First-principles data

When the etch step (*O)SiF3 + HCl(g) → *OH + SiClF3(g) (HCl breaking the last Si-O back bond; once the site has reacted with 1 HF) on F-terminated α-quartz SiO2(0001) (9.7 F/nm²) (periodic slab with a lateral area of 1.44 nm²) is calculated with HSE06-D3(BJ)//r2SCAN+rVV10 (remark: one edge is a state of the slab's back), the calculated energy gap Eg of the thin slab with its surface states prior to the reaction is 7.74 eV, the pre-reaction highest occupied energy level of the slab with respect to vacuum is -10.19 eV, the slab LUMO energy vs. vacuum before the reaction step is -2.46 eV, the calculated gap between the highest occupied and lowest unoccupied levels of the thin slab at the TS, including surface states is 6.59 eV, the calculated electronic gap of the thin product slab (surface states included, no gas-phase products present) is 7.43 eV and the vacuum-referenced energy of the slab's highest occupied state after reaction and desorption of any volatile product is -9.88 eV.